First-principles data

tetragonal ZnRhZr$_4$ (P4/mmm, no. 123)
functional: r2SCAN meta-GGA
rms displacement of Zr along c at 298 K: 0.078 angstrom
r.m.s. amplitude of thermal vibration of Zr transverse to the c-axis at T = 298 K: 0.075 angstrom
rms displacement of Rh along c at 298 K: 0.096 angstrom
r.m.s. amplitude of thermal vibration of Rh transverse to the c-axis at T = 298 K: 0.107 angstrom
rms displacement of Zn along c at 298 K: 0.104 angstrom
r.m.s. amplitude of thermal vibration of Zn transverse to the c-axis at T = 298 K: 0.100 angstrom

BaMg(CO3)2 (R-3c)
functional: r2SCAN meta-GGA
first moment of the normalized barium partial phonon density of states: 92 cm-1
first moment of the normalized magnesium partial phonon density of states: 319 cm-1
first moment of the normalized carbon partial phonon density of states: 1018 cm-1
first moment of the normalized oxygen partial phonon density of states: 498 cm-1

orthorhombic BiAuK$_2$ (Cmcm, no. 63)
functional: r²SCAN+rVV10
first moment of the normalized potassium partial phonon density of states: 99 cm-1
first moment of the normalized gold partial phonon density of states: 58 cm-1
first moment of the normalized bismuth partial phonon density of states: 74 cm-1

monoclinic TlBSe$_3$ (Cc, no. 9), n-type carriers
functional: r²SCAN with spin–orbit coupling
remark: The undoped crystal's own electrons and holes change the coefficient by 10 μV/K or more up to 10¹⁸ per cm³ at 900 K, and the second set's often at heavier doping and lower temperature too. Those values hang on the gap, and on giving electrons and holes the same relaxation time. r2SCAN usually makes a gap too narrow. HSE06 gives these bands a gap of 1.56 eV
thermoelectric power at 300 K and a carrier density of 1e+18 cm⁻³: -432 μV/K
thermoelectric power at 300 K and a carrier density of 1e+19 cm⁻³: -243 μV/K
thermoelectric power at 300 K and a carrier density of 1e+20 cm⁻³: -93 μV/K
thermoelectric power at 300 K and a carrier density of 1e+21 cm⁻³: -35 μV/K

monoclinic Au$_2$CaF$_{12}$ (C2, no. 5), n-type carriers
functional: r²SCAN with spin–orbit coupling
remark: The electrons are so heavy that they may hop rather than move in bands, which the calculation assumes
thermoelectric power at 600 K and a carrier density of 1e+18 cm⁻³: -807 μV/K
thermoelectric power at 600 K and a carrier density of 1e+19 cm⁻³: -608 μV/K
thermoelectric power at 600 K and a carrier density of 1e+20 cm⁻³: -410 μV/K
thermoelectric power at 600 K and a carrier density of 1e+21 cm⁻³: -212 μV/K

Sr3AlAs3 (Cmce), electrons
functional: HSE06 with spin–orbit coupling
thermoelectric power at 600 K and a carrier density of 1e+18 cm⁻³: -513 μV/K
thermoelectric power at 600 K and a carrier density of 1e+19 cm⁻³: -318 μV/K
thermoelectric power at 600 K and a carrier density of 1e+20 cm⁻³: -149 μV/K
thermoelectric power at 600 K and a carrier density of 1e+21 cm⁻³: -61 μV/K

pure-silica chabazite (SiO2) (R-3m)
functional: r2SCAN meta-GGA
first moment of the normalized silicon partial phonon density of states: 614 cm-1
first moment of the normalized oxygen partial phonon density of states: 539 cm-1

cubic Ir$_6$Ba$_4$O$_{19}$ (I23, no. 197)
functional: r2SCAN meta-GGA
remark: may be too low, without LO-TO splitting
upper limit of the phonon spectrum: 704 cm-1